Crystal & Symmetry & System & Functional & Remark & Result \\
\hline
ordered AlAs0.5Sb0.5 & R3m, No. 160 & +2.4% biaxial strain in the (10-10) plane & DFT-PBEsol & doubtful: the gap is so narrow that the bands may be crossed or inverted & computed band gap 0.13 eV \\
RbLaCuO3 & Imm2, No. 44 & at 2 GPa & DFT-PBEsol & - & volume 14.9 Å³ per atom \\
Au3Pb & Fm-3m, No. 225 & - & TPSS & - & density of states within about 0.2 eV of the Fermi level 0.247 states/eV per atom; mean Fermi velocity 10.50 10⁵ m/s \\
ScGaB2N4 & Amm2, No. 38 & - & AM05 & - & volume 8.9 Å³ per atom \\
Co3Cu3Sn2 & R-3m, No. 166 & - & MACE-MPA-0 (machine-learned potential) & - & shear modulus (Hill average) 33.24 GPa; Young's modulus (Hill average) 92.84 GPa; elastic constant C11 241.7 GPa; elastic constant C12 106.0 GPa; elastic constant C13 93.11 GPa; elastic constant C33 278.2 GPa \\
ordered SnS0.5Se1.5 & P-3m1, No. 164 & +2% uniaxial strain along [1-100] & PBE+D3(BJ) & - & hole mass (harmonic mean over directions) 0.518 m_e; energy relative to the unstrained cell 2.789 meV/atom; uniaxial stress, positive in tension 1.801 GPa \\
InScAsI & P-6m2 & at 2 GPa & rev-vdW-DF2 & - & computed band gap 0.00 eV \\
rock-salt NbC & Fm-3m & -2.4% biaxial strain in the (001) plane & DFT (LDA) & - & density of states within about 0.2 eV of the Fermi level 0.341 states/eV per atom; mean Fermi velocity 8.472 10⁵ m/s; energy relative to the unstrained cell 35.51 meV/atom; mean in-plane stress, positive in tension -23.09 GPa \\